Calculated properties

Cs2InCl5 (I4mm) was studied in HSE06, where its elastic tensor component C44 equals 4.14 GPa, its Poisson's ratio (Voigt–Reuss–Hill average) equals 0.323, its longitudinal wave velocity of the polycrystalline aggregate equals 2.087 km/s, its speed of sound (shear waves, polycrystal) equals 1.066 km/s and its ΘD (elastic) equals 105.8 K. A Sb_{Te} center (site 2 of 3) in Ti2Pt2Se5Te3 (P3m1) (on 1 of 9 sublattice sites) was studied in r²SCAN+D3(BJ), where its average DOS within approximately ±0.4 eV of the Fermi level equals 0.426 states/eV per atom, its spin polarisation in the vicinity of the Fermi level equals 12.52 %, its total magnetic moment per cell equals 0.480 μ_B and its highest spin moment of any atom equals 0.176 μ_B. Within HSEsol, La2Zr2BiSb (Fmm2) is found to have a calculated band gap of 0.00 eV. Within r2SCAN, Cd substituting for Ag in Rb5AgO2Te (P4/mmm) (1 in 4) is found to have a cell length a of 5.678 Å, a c-axis lattice parameter of 9.657 Å, a doped-site bond distance d_avg, averaged over the 2 nearest neighbours of 1.995 Å and a relative change in volume per atom of 1.341 %.